First-principles data

YAG (Al5Y3O12) (No. 230), Cr_i by DD-RSH-CAM (remark: a lower state may be missing; this method missed its lab check on levels) => ZPL (h⁺ capture at q = +2) 4.16 eV, lattice reorganization energy λ (h⁺ capture, initial q = +2) 1.93 eV, average phonon energy for hole capture in charge state +2 68 meV, lower-bound Huang-Rhys factor for capture of a hole by the defect with charge +2 28.6, crossing-point barrier for nonradiative multiphonon hole capture by the center in charge state +2 0.64 eV, free-to-bound emission peak (radiative hole capture, initial q = +2) 2.22 eV
sapphire (Al2O3), Zn_Al–N_O center, charge -1, spin 1/2, about C1 symmetry, nucleus: O with 4 Al at 1.85 to 1.99 Å, 2.63 Å from the atom with the most spin by r2SCAN on HSE06 geometries (remark: in a test radical the isotropic part was over 25% off the all-electron value) => ¹⁷O Fermi contact term -13.3 MHz, ¹⁷O anisotropic hfi parameter (A∥ − a)/2 -6.60 MHz
AlNb3 (No. 223), vacancies created by randomly removing Nb atoms, 6.2 defects per 100 lattice sites, i.e. 8% of the Nb sublattice, static lattice, directionally averaged by PBEsol + Kubo-Greenwood => electrical resistivity in the T → 0 limit 78.8 μΩ cm, ratio of residual resistivity ρ_0 to defect content 13 μΩ cm per % of sites
glassy GeS2, one Ne atom, at one cell's bottleneck, in a ring of 9 Ge and 8 S atoms, centred 2.4 Å from the nearest atom of the undisturbed glass, closest contact Ne to S 2.84 Å, at the transition state by r2SCAN+rVV10 (remark: a learned potential made the glass; the top is approximate, as no saddle converged) => Bader atomic charge Q(Ne) -0.04 e, largest shift in position of a host atom 0.47 Å, deformation energy of the glass 0.17 eV
the aqueous cleavage of the Si-O bond of Si(CH3)2(OH)-OSi(OH)3 (a cluster model of a low-k organosilicate) by H3PO4 with H3O⁺, 3 further explicit waters, etchant at 1 mol/L, its parts already together, associative path by LC-ωPBE-D3(BJ)/SMD//B3LYP-D4 (remark: this method missed its lab check; the change with temperature is unreliable) => log₁₀(k_TST/s⁻¹) per bond (80 °C, [preassociated etchant] = 1 M) -2.8, log₁₀(k_TST/s⁻¹) per bond (160 °C, [preassociated etchant] = 1 M) -1.9
a-InGaZnO (In:Ga:Zn = 1:4:1), Ga atom (neighbours O at 1.83, 1.89 and 1.94 Å; H at 1.52 Å; nearest metal Ga at 3.11 Å; 1.52 Å from the defect) at an O vacancy holding one H (charge -1; as H on metal; the missing O was bonded to 1 In and 2 Ga; nearest metals In at 1.7 Å, Ga at 1.9 Å, Ga at 1.9 Å, Ga at 3.2 Å and Ga at 3.6 Å) by LAK on r2SCAN geometries (remark: such values missed their lab check; a learned potential made the glass; metals trap two of the electrons, and in HSE06 such forms are almost never as stable as charge +1) => quadrupole interaction constant C_Q of the ⁷¹Ga nucleus -26.2 MHz, quadrupolar asymmetry 0.46
4H-SiC, H_i–V_Si center, Si_h site, net magnetic moment 1 μB when the charge is 0 and 2 μB when it is -1 by DFT-HSE06 (remark: may be a broken-symmetry spin state; the spin is unsure; such barriers missed their lab check, and real ones can be far lower) => ΔE_b for electron capture, q = 0 (classical, from potential energy curves along the configuration coordinate) 1.93 eV, Marcus barrier for electron capture in charge state 0 1.85 eV, classical hole capture barrier at charge -1 from the configuration coordinate diagram 1.39 eV, ΔE_b for h⁺ capture (Marcus), initial charge state -1 1.29 eV
the gas-phase silylation Co(tmeda)Cl2 + SiHCl3 → Co(SiCl3)(tmeda)Cl + HCl, tmeda: tetramethylethylenediamine by ωB97M-V//ωB97X-D3(BJ) (remark: not checked against measurements) => enthalpy change from reactants to products at 298 K 99.0 kJ mol⁻¹, ΔG of reaction at 100 °C and 1 bar 108.1 kJ mol⁻¹, ΔG of reaction at 200 °C and 1 bar 111.4 kJ mol⁻¹, ΔG of reaction at 300 °C and 1 bar 114.8 kJ mol⁻¹, ΔG of reaction at 400 °C and 1 bar 118.2 kJ mol⁻¹
p(2×2)-reconstructed Si(100) slab (initially adsorbate-free, tilted dimers) with HBr added at an areal density of 1.7 nm⁻², recoil ejection of SiBr from the surface, COM kick to SiBr along the outward normal, 3 Si-Si bonds to slab, group's Si at depth 2.08 Å from topmost atom, A_cell = 1.18 nm², T = 0 K by r2SCAN molecular dynamics (remark: this method missed its lab check on differences between elements' cohesive energies; a weaker kick already tears the group apart; the threshold for a recoil of one of its atoms alone could be quite different) => minimum recoil kinetic energy needed to escape the surface 18.4 eV, threshold recoil energy normalized to the frozen-atom removal energy 2.89
hydroxylated In2O3 (bixbyite) (111), 3.4 bridging OH/nm^2, reaction O-H* + InCp → O-In* + CpH (first ligand exchange), 1.78 nm² surface cell by r2SCAN+rVV10 (remark: not checked against measurements; a bond of the adsorbed molecule has already changed) => E_ads of the unreacted molecule (negative = bound) -1.47 eV
gas-phase ion-pair formation e⁻ + NiMe2(cod) → NiMe2⁻ + cod⁺ + e⁻, cod: 1,5-cyclooctadiene by PBE0-D3(BJ)//ωB97X-D3(BJ) (remark: not checked against measurements) => E_th (thermochemical, 0 K) 8.30 eV
complex between the products ZrBrF3 and HF of the gas-phase ZrF4 + HBr protolysis, singlet state by ωB97X-D3(BJ) => d(H–F) for the bond formed by the reaction 0.95 Å, bond order (Mayer) of the H–F bond formed on going from reactants to products 0.88
gas-phase dissociation CoCp(CO)(SMe2)⁻ (in loosely held pieces) → Co(CO)(SMe2) + Cp⁻ by ωB97M-V//ωB97X-D3(BJ) (remark: not checked against measurements; the double hybrid and the other functionals disagree; spin-contaminated) => dissociation energy at 0 K 1.85 eV
InGaZnO4:Sb (R3m) at a doping concentration of 4.9×10²⁰ cm⁻³ (4% of Zn replaced), crystal with separate Ga and Zn layers, neutral dopants in a periodic supercell, undoped r2SCAN lattice parameters, C_s site symmetry, without SOC by TASK on r2SCAN geometries (remark: the same calculation in HSE06 missed its lab check) => theoretical doping-induced change in the separation of the host-like conduction and valence band edges 0.171 eV
amorphous Al2SiO5, reaction Si-O + HCl → Si-Cl + H-O of one molecule with one Si-O bond, lowest found in a search over such bonds by r2SCAN on r2SCAN+rVV10 geometries (remark: barely checked against measurements; a learned potential made the glass; probably about 0.2 eV too low, to judge by coupled cluster on molecules; the search is unsure in glasses with a metal; the molecule may have easier ways to react; the attacked bond doesn't fully break; includes a lasting rearrangement of the glass) => E(TS) − E(free molecule) − E(empty glass) 1.19 eV
ferroelectric orthorhombic (Pca2_1) Hf0.5Zr0.5O2(001) sandwiched between RuAl(110) electrodes under short-circuit conditions, 8 ML (cation planes), ordered, CsCl-type RuAl strained in-plane to the film, sharp interfaces, single domain, cubic-fluorite reference for P, 1/2 extra F per terminal cation at the top interface, P toward the top interface by r2SCAN+rVV10 (remark: not checked against measurements) => out-of-plane electric field E_z inside the film (negative if antiparallel to P) 2.7 MV/cm
bare ZrN(100), etch step *NH2 + *NH → *N + NH3(g) (NH3 forming from NH2 and a neighbouring NH; once the site has reacted with 3 HF), 1.36 nm² cell by r2SCAN+rVV10 (remark: not checked against measurements; a higher saddle may lie on the way; its electronic state is in doubt; the initial surface may have a lower form; the saddle covers only a later part of the step; the saddle covers only part of the step) => reverse activation barrier relative to the adsorbed products 1.24 eV
α-quartz SiO2, H_i–Ga_Si center, most stable geometry for each charge state by DFT-HSE06 (remark: not checked against measurements) => algebraically smallest eigenvalue of P_ij, the elastic dipole tensor, in the 0 charge state (positive if the crystal expands) 0.7 eV, median of the three elastic dipole tensor eigenvalues for the defect with charge 0 (positive when the crystal tends to expand) 1.3 eV, largest principal value of the elastic dipole tensor in charge state 0 (positive for lattice expansion) 4.8 eV
GaF3(01-12) (6-fold coordinated site), reaction Ga(NMe2)2* + F* → Ga vacancy + GaF(NMe2)2(g) at a top Ga atom (originally bonded to 6 F), 2.01 nm² surface cell by r2SCAN+rVV10 (remark: not checked against measurements; a state may be metastable) => etch product desorption energy 4.83 eV
nickel substituting for Al at the Σ3 (112)[1-10] symmetric tilt grain boundary in L1₂ Al3Sc, 0.61 at/nm² of solute by PBEsol + Landauer transport (remark: the same calculation in r2SCAN missed its lab check on pure metals' clean boundaries; may not be converged) => Δγ_GB (specific resistance change from the clean GB) 0.15 fΩ m², specific resistance 1.88 fΩ m², R̄ 51.5 %, area-normalized Landauer conductance 0.2735 ×10¹⁵ S/m²
surface reaction (CH3)2NNH2(ads) → N(CH3)2(ads) + NH2(ads) on CH2CHCH2-covered Rh(111) (3.0 CH2CHCH2 per nm²), surface cell area 1.01 nm² by r2SCAN+rVV10//rev-vdW-DF2 (remark: the same calculation in rev-vdW-DF2 missed its lab check on clean surfaces' barriers; any barrier to entering the layer is left out; the slab's lower magnetic state isn't used) => E_TS relative to the gas-phase reactant -0.70 eV
monoclinic ZrO2 (No. 14), As_Zr, defect charge of -1 by DFT-HSE06 => arsenic–oxygen distance for the 2 closest oxygen neighbors 1.82 Å, force constant k of the As–O stretch (2 nearest O atoms) 11.4 eV/Å²
isolated Bi adatom on Ta(100) by DFT-PBEsol (remark: the same calculation in r2SCAN+rVV10 missed its lab check on barriers) => hopping diffusion barrier E_hop along the lowest-barrier direction 1.725 eV
a single Zn adatom on monolayer 1T-HfS2, unreacted with the surface by r2SCAN+rVV10 (remark: this method missed its lab check) => E_bind vs. free atom (> 0 if bound) 0.18 eV